Calculations on benzaldehyde adsorbed on Ru(0001), with a quarter layer of O in hcp hollows (2×2) (non-dissociative adsorption, θ = 0.99 nm⁻²) with r2SCAN+rVV10 (remark: a bond of the surface opens) yield a shortest bond length between an C atom of the adsorbate and an Ru atom of the surface of 2.14 angstrom, a shortest bond length between an O atom of the adsorbate and an Ru atom of the surface of 2.03 angstrom, a shortest bond length between an C atom of the adsorbate and an O atom of the surface of 1.45 angstrom, a largest Δd(C-C) on adsorption of 0.123 angstrom, a largest change in d(C–O) from the free to the adsorbed molecule of 0.108 angstrom and a largest change in d(C–H) from the free to the adsorbed molecule of -0.019 angstrom.